Computed values

PET-OMat-S (machine-learned potential) predicts that a (001) slab of rock-salt thorium mononitride [No. 225] (10.2 Å thin film) has an E_surf of 0.93 J/m2.
PBEsol gives a (111) slab of PuRh3 [No. 221] (9.1 Å thin film) an E_surf of 2.11 J/m2.
r²SCAN+SOC predicts that a (11-20) slab of HfZrC [No. 156] (6.5 Å thin film) (remark: doubtful: it includes the strain energy of another functional's geometry) has an E_surf of 2.46 J/m2.
r2SCAN predicts that a (100) slab of Ti2CoIn [No. 12] (12.3 Å thin film) has an E_surf of 1.73 J/m2.
vdW-DF-cx gives a (0001) slab of NiGeO3 [No. 148] (9.1 Å thin film) (remark: doubtful: it includes the strain energy of another functional's geometry) an E_surf of 1.19 J/m2.
LDA predicts that a (100) slab of Pd5Sn [No. 65] (8.0 Å thin film) (remark: doubtful: it includes the strain energy of another functional's geometry) has an E_surf of 1.80 J/m2.
BLYP gives the (100) surface of Au2Cu [Pnma] (8.3 Å film) (remark: doubtful: it includes the strain energy of another functional's geometry) an E_surf of 0.42 J/m2.
PBEsol predicts that a (010) slab of Ba2ZnSn [No. 11] (14.4 Å thin film) has an E_surf of 0.59 J/m2.
HSE06 gives a (010) slab of AuAg3 [No. 12] (7.2 Å thin film) (remark: doubtful: it includes the strain energy of another functional's geometry) an E_surf of 0.94 J/m2.
PBEsol gives a (100) slab of Ag7Al [No. 139] (8.1 Å thin film) an E_surf of 1.16 J/m2.
r²SCAN+rVV10 predicts that a (001) slab of CoPd2Ni5 [No. 71] (15.0 Å thin film) (remark: doubtful: it includes the strain energy of another functional's geometry) has an E_surf of 2.51 J/m2.
r²SCAN+SOC gives the (100) surface of Sc3AsTe [P21/m] (6.4 Å film) an E_surf of 0.99 J/m2.
r2SCAN predicts that the (100) surface of TiNi2Si2 [P4/nmm] (7.1 Å film) has an E_surf of 2.09 J/m2.
PET-OMat-S (machine-learned potential) gives a (001) slab of florenskyite (TiFeP) (6.7 Å thin film) an E_surf of 2.42 J/m2.
PBEsol predicts that a (110) slab of CrMnIrSi [No. 216] (6.2 Å thin film) (remark: doubtful) has an E_surf of 2.72 J/m2.
HSE06 gives the (11-20) surface of BaSrMgPd [R3m] (4.6 Å film) (remark: doubtful: it includes the strain energy of another functional's geometry) an E_surf of 0.36 J/m2.